r2SCAN+rVV10 predicts that the (110) surface plane of Mg2CdSeS2 [Cmc2_1, no. 36] has a surface energy of 0.60 J/m2.
a photodiode's simulation (drift-diffusion, with HSE06's gap and AMSET on r2SCAN's bands) gives InTeBr [P21/c] a bandwidth-efficiency product of 0.00 GHz and a quantum efficiency at 670 nm of 0.00 %.
DFT (r2SCAN) predicts that the (103) surface plane of ScTi9N10 [P-1, no. 2] has a work function of 2.65 eV.
DFT (r2SCAN) gives the (011) surface of RhAs [Pnma] a surface energy of 0.78 J/m2.
DFT (r2SCAN) gives Ba3Ag3Cd8 [Immm, no. 71] a density of 7.18 g/cm³, an energy above competing phases of 21 meV/atom, a cohesive energy of 1.94 eV/atom and a states at Fermi level of 0.53 per eV per atom.
r2SCAN+rVV10 gives the (210) surface of V8Sn [I4/mmm] a surface energy of 2.55 J/m2.
DFT (r2SCAN) predicts that the (11-2) surface of Hf7N8 [P-1] has a work function of 2.17 eV.
r2SCAN+rVV10 gives the (010) surface of ZnBe2Se3 [Cc] an ionization potential of 6.08 eV.
Boltzmann equation in r2SCAN gives BiZrO4 [P-1, no. 2] a share of the lattice thermal conductivity that is tunnelling between modes at 300 K by the Boltzmann equation in r2SCAN of 23.45 %, a ratio of the best direction's lattice thermal conductivity to the worst's at 300 K by the Boltzmann equation in r2SCAN of 1.18, a lattice thermal conductivity in its worst direction at 300 K by the Boltzmann equation in r2SCAN of 2.13 W/(m K), a mean width of the phonons, as a share of their frequency, at 300 K by the Boltzmann equation in r2SCAN of 3.16 % and a mean lattice thermal conductivity at 300 K by the Boltzmann equation in r2SCAN of 2.35 W/(m K).
r2SCAN, without spin-orbit coupling, over all directions predicts that cubic indium germanate has an electron effective mass of 0.23 m_e.
MS2 predicts that Y2Cu2Sn [Cmmm, no. 65] has a volume of 21.1 Å³/atom.
DFT (r2SCAN) gives NbPtGe [Pnma, no. 62] a rise of the highest Raman-active line for 1% of linear compression of 14.5 cm⁻¹.